DFT results

[LDA] zinc silicon nitride (ZnSiN2) (P3m1), +2% (10-10) biaxial strain: m_h* (harmonic average over directions) = 0.618 m_e
[r²SCAN] GaBNP (P3m1), +3% biaxial strain in the (0001) plane, other dimensions held: m_h* (harmonic average over directions) = 0.373 m_e, total energy per atom referenced to zero strain = 27.46 meV/atom, average of the two in-plane principal stresses (tension taken as positive) = 11.62 GPa
[GGA-PBEsol] ZnMgTe2 (P63mc): m_h* (harmonic average over directions) = 0.280 m_e
[GGA-PBE] normal spinel magnesium aluminate: m_h* (harmonic average over directions) = 2.734 m_e
[LDA] Mg6Sb3As (Cm) (remark: doubtful: the gap is so narrow that the bands may be inverted): m_h* (harmonic average over directions) = 0.158 m_e
[r²SCAN+rVV10] aluminum nitride (AlN), +2% (0001) biaxial strain: m_h* (harmonic average over directions) = 0.662 m_e, total energy per atom referenced to zero strain = 12.01 meV/atom, average of the two in-plane principal stresses (tension taken as positive) = 9.106 GPa
[GGA-PBE] 3C-SiC (F-43m), -1.2% uniaxial strain along [110]: m_h* (harmonic average over directions) = 0.502 m_e, total energy per atom referenced to zero strain = 2.184 meV/atom, uniaxial normal stress (compression negative) = -5.717 GPa [experimental value: unstrained SiC (3C, F-43m): hole mass 0.45 m_e]
[GGA-PBE] AlGaSc2N4 (R3m): m_h* (harmonic average over directions) = 0.640 m_e
[r²SCAN+D3(BJ)] B1 barium sulfide, -0.5% (001) biaxial strain: m_h* (harmonic average over directions) = 0.586 m_e, total energy per atom referenced to zero strain = 0.796 meV/atom, average of the two in-plane principal stresses (tension taken as positive) = -0.608 GPa
[GGA-PBE] vacancy-ordered double perovskite rubidium hexachlorotitanate (Fm-3m) (remark: doubtful): m_h* (harmonic average over directions) = 1.619 m_e
[TASK] B1 barium selenide, -1.5% strain along the [110] axis, no transverse cell relaxation: m_h* (harmonic average over directions) = 0.636 m_e
[LDA] AlScN2 (P4/mmm), +3.6% strain along the [110] axis, no transverse cell relaxation: m_h* (harmonic average over directions) = 0.275 m_e, total energy per atom referenced to zero strain = 15.22 meV/atom, uniaxial normal stress (compression negative) = 13.02 GPa
[GGA-PBEsol] ZnCdS2 (P-4m2): m_h* (harmonic average over directions) = 0.313 m_e, G_Hill = 24.23 GPa, E_Hill = 65.07 GPa, C11 = 107.7 GPa, C12 = 37.73 GPa
[GGA-PBE] Na4Br3F (Pm-3m) (remark: doubtful): m_h* (harmonic average over directions) = 1.880 m_e
[vdW-DF] Ga3AlN4 (P-43m) (remark: doubtful): m_h* (harmonic average over directions) = 0.461 m_e
[r²SCAN] barium antimonate (BaSb2O6) (P-31m) (remark: doubtful): m_h* (harmonic average over directions) = 2.427 m_e